Simulation summary

When C15 TaV2 (ε_biax = +1.6% in the (111) plane, all other strains zero) is calculated with DFT (r2SCAN) (remark: without LO-TO splitting), the highest zone-center phonon is 337 cm⁻¹.

When LaPtBi2 intermetallic (space group #129) is calculated with SevenNet-l3i5 (machine-learned potential) (remark: without LO-TO splitting), the highest zone-center phonon is 111 cm⁻¹.

When V4Nb3 (space group I4/mmm) is calculated with DFT (r2SCAN) (remark: without LO-TO splitting), the highest zone-center phonon is 249 cm⁻¹.

We ran DFT (PBEsol) on titanium vanadium silicide (Ti2VSi2) (space group #127) (uniaxial strain ∥ [110]: -0.5%) (remark: without LO-TO splitting) and found that its highest zone-center phonon is 490 cm⁻¹.

When NiPtSn2 (space group P-3m1) is calculated with SevenNet-0 (machine-learned potential) (remark: without LO-TO splitting), the highest zone-center phonon is 183 cm⁻¹.

When ordered In0.75Ga0.25P0.75As0.25 (space group #8) is calculated with DFT (PBEsol) (remark: without LO-TO splitting), the highest zone-center phonon is 347 cm⁻¹.

We ran PET-OMat-S (machine-learned potential) on iron zinc germanide (Fe6ZnGe) (space group #123) (remark: without LO-TO splitting) and found that its highest zone-center phonon is 279 cm⁻¹.

When TiTaMnPt (space group F-43m) is calculated with MACE-MPA-0 (machine-learned potential) (remark: without LO-TO splitting), the highest zone-center phonon is 216 cm⁻¹.

We ran DFT (r2SCAN) on Ga4NP2Sb (space group #156) (+2% strain along the [1-100] axis, no transverse cell relaxation) (remark: without LO-TO splitting) and found that its highest zone-center phonon is 597 cm⁻¹.

When PbSiC (space group #8) is calculated with hybrid DFT (HSE06) (remark: without LO-TO splitting), the highest zone-center phonon is 1742 cm⁻¹.

When NiCu2 intermetallic (space group #164) is calculated with MEAM (force field) (remark: without LO-TO splitting), the highest zone-center phonon is 240 cm⁻¹.

When NiFe intermetallic (space group #65) is calculated with DFT (PBEsol) (remark: without LO-TO splitting), the highest zone-center phonon is 299 cm⁻¹.

When CoMo3 intermetallic (space group #71) (+1% strain along the [001] axis, no transverse cell relaxation) is calculated with DFT (r2SCAN) (remark: without LO-TO splitting), the highest zone-center phonon is 249 cm⁻¹.

When cesium ytterbium chloride (Cs2YbCl4) (space group #139) (at a pressure of 4.5 GPa) is calculated with SevenNet-0 (machine-learned potential) (remark: without LO-TO splitting), the highest zone-center phonon is 289 cm⁻¹.

When ScZrIn (space group P63/mmc) is calculated with PET-OMat-S (machine-learned potential) (remark: without LO-TO splitting), the highest zone-center phonon is 223 cm⁻¹.

When platinum silicide (Pt2Si) (space group #139) (ε_biax = +2.4% in the (100) plane, all other strains zero) is calculated with HSE12 (remark: without LO-TO splitting), the highest zone-center phonon is 296 cm⁻¹.

We ran DFT (PBEsol) on TiCu2 intermetallic (space group #191) (remark: without LO-TO splitting) and found that its highest zone-center phonon is 248 cm⁻¹.

When Ge2In2Te5 (space group #164) is calculated with rVV10 (remark: without LO-TO splitting), the highest zone-center phonon is 173 cm⁻¹.

We ran DFT (r2SCAN) on Pb4SbBiO (space group #107) (remark: without LO-TO splitting) and found that its highest zone-center phonon is 305 cm⁻¹.

We ran SevenNet-l3i5 (machine-learned potential) on ordered In0.8Al0.2N (space group #44) (+2.4% strain along the [010] axis, no transverse cell relaxation) (remark: without LO-TO splitting) and found that its highest zone-center phonon is 632 cm⁻¹.

When KGeP (space group P3m1) is calculated with PET-OMat-S+D3(BJ) (machine-learned potential) (remark: without LO-TO splitting), the highest zone-center phonon is 349 cm⁻¹.

When Ga3AlPAs3 (space group Amm2) (+1.5% biaxial strain in the (001) plane, other dimensions held) is calculated with hybrid DFT (HSE06) (remark: without LO-TO splitting), the highest zone-center phonon is 369 cm⁻¹.

We ran hybrid DFT (HSE06) on ordered In0.5Ga0.25Al0.25P (space group #156) (at a pressure of 4 GPa) (remark: without LO-TO splitting) and found that its highest zone-center phonon is 467 cm⁻¹.

We ran PET-OMAD-S (machine-learned potential) on barium indium telluride (BaIn2Te4) (space group #125) (remark: without LO-TO splitting) and found that its highest zone-center phonon is 189 cm⁻¹.

When AgSbO3 (space group #12) is calculated with PET-OMAD-S (machine-learned potential) (remark: without LO-TO splitting), the highest zone-center phonon is 620 cm⁻¹.

We ran DFT (PBEsol) on strontium lanthanum niobium oxide (Sr2LaNbO6) (space group #12) (in the Ba2LaNbO6 lattice) (remark: without LO-TO splitting) and found that its highest zone-center phonon is 701 cm⁻¹.

When Mg2Cd2HgSeTe4 (space group Cm) is calculated with hybrid DFT (HSE06) (remark: without LO-TO splitting), the highest zone-center phonon is 277 cm⁻¹.

We ran PET-OMat-S (machine-learned potential) on L12 MnPt3 (ε_biax = +1.6% in the (110) plane, all other strains zero) (remark: without LO-TO splitting) and found that its highest zone-center phonon is 184 cm⁻¹.

When strontium cadmium iodide (Sr2CdI6) (space group #162) (at a pressure of 3 GPa) is calculated with MACE-MPA-0+D3(BJ) (machine-learned potential) (remark: without LO-TO splitting), the highest zone-center phonon is 155 cm⁻¹.

We ran DFT (r2SCAN) on Cs5AuO2Te (space group #123) (remark: without LO-TO splitting) and found that its highest zone-center phonon is 570 cm⁻¹.

When MgZn4O5 (space group C2/m) is calculated with MACE-MPA-0 (machine-learned potential) (remark: without LO-TO splitting), the highest zone-center phonon is 497 cm⁻¹.

When calcium platinum lead oxide (CaPtPb2O6) (space group #65) is calculated with MACE-MPA-0 (machine-learned potential) (remark: without LO-TO splitting), the highest zone-center phonon is 527 cm⁻¹.